Computed values

- orthorhombic NaOH (#57): r2SCAN shifted to the HSE06 gap refractive index extrapolated to infinite wavelength 1.50, electronic contribution to the dielectric constant 2.24, index of refraction n for 589 nm light 1.51, long-wavelength Δn 0.021, double refraction for 589 nm light 0.019, V-number 53 [expt.: NaOH (orthorhombic, Cmcm): refractive index = 1.472 (at 589 nm, greatest principal value)]
- rhombohedral Rb$_{3}$Fr$_{5}$F$_{8}$ (#166): r²SCAN energy above the convex hull 15 meV/atom, mass density 5.93 g/cm3, formation energy with SOC -2.790 eV atom⁻¹
- triclinic CuNaH$_{3}$ (#2): r²SCAN average Bader volume per Na atom 11.1 Å³, average Bader volume per Cu atom 19.1 Å³, average Bader volume per H atom 11.8 Å³
- orthorhombic GaAg$_{2}$MgBa (#44): r²SCAN Drude plasma energy ħΩ_p 4.28 eV, rms electron group velocity at E$_{F}$ 5.68 ×10⁵ m/s, electrical resistivity times electron MFP 16.8 ×10⁻¹⁶ Ω m², minimum plasma frequency 3.24 eV, ω$_{p}$,max 5.01 eV, ρλ product along the best axis 12.1 ×10⁻¹⁶ Ω m²
- tetragonal SnBaN$_{2}$ (#122): r²SCAN dE_g/dP 37.6 meV/GPa, theoretical dE_g/d ln V -2.99 eV, theoretical direct band gap deformation potential ∂E$_{g}$,dir/∂ln V -2.23 eV, bulk modulus B 79.5 GPa
- tetragonal Cu$_{2}$Ca$_{4}$BaN$_{4}$ (#130): r²SCAN average Bader volume per Ba atom 29.5 Å³, average Bader volume per Ca atom 14.2 Å³, average Bader volume per Cu atom 22.0 Å³, average Bader volume per N atom 19.9 Å³
- triclinic C$_{14}$H$_{16}$Cl$_{2}$N$_{2}$O$_{6}$ (#2): r2SCAN+rVV10 absolute value of the nuclear quadrupole coupling constant of chlorine 72.6 MHz, highest NQR transition frequency for Cl 36.4 MHz
- Ga2PoSe2 (I41md): r2SCAN with spin–orbit coupling r²SCAN energy gap with spin-orbit interaction 1.34 eV
- MnGeO4 (I41md): r2SCAN+U principal component of the electric field gradient at the manganese site -1.21 ×10²¹ V/m², asymmetry parameter of the electric field gradient at Mn 0.63, absolute value of the nuclear quadrupole coupling constant of manganese 9.63 MHz, highest NQR transition frequency for Mn 2.71 MHz, principal component of the electric field gradient at the germanium site -2.91 ×10²¹ V/m², asymmetry parameter of the electric field gradient at Ge 0.50
- monoclinic YLaLi$_{2}$Se$_{4}$ (#10): r2SCAN shifted to the HSE06 gap theoretical E$_{onset}$ − E$_{g}$ 0.82 eV, lowest photon energy with direct absorption coefficient α$_{dir}$ ≥ 10 μm⁻¹ 3.32 eV, linear absorption coefficient (direct transitions, 589 nm) 0.00 per μm, ideal solar cell efficiency for a 0.5 μm thick absorber with direct absorption only 2.5 %
- monoclinic VHfO$_{4}$F (#12): r²SCAN theoretical smallest valence-to-conduction band separation at the same k-point 3.30 eV, theoretical electronic band gap E$_{g}$ with SOC included 3.15 eV
- Sc2Pt2Ag (P4/mbm): r²SCAN density of states at the Fermi energy including spin-orbit interaction 0.67 per eV per atom